First-principles data

Crystal; System; Method; Remark; Quadrupole coupling C_Q of ¹⁷O [MHz]; Field-gradient asymmetry η
amorphous InGaZnO4 (a-InGaZnO4); "O atom (neighbours Ga at 1.88 Å (which has 4 O), Zn at 1.96 Å (4 O), In at 2.11 Å (5 O), In at 2.19 Å (5 O); 3.05 Å from the defect) at an O vacancy holding one H (charge +1; as H on metal; the missing O was bonded to 1 In, 1 Ga and 1 Zn; nearest metals Zn at 1.9 Å, Ga at 2.0 Å, In at 2.2 Å, Ga at 2.6 Å and Ga at 2.9 Å)"; LAK on r2SCAN geometries; "such values missed their lab check; a learned potential made the glass"; -1.95; 0.43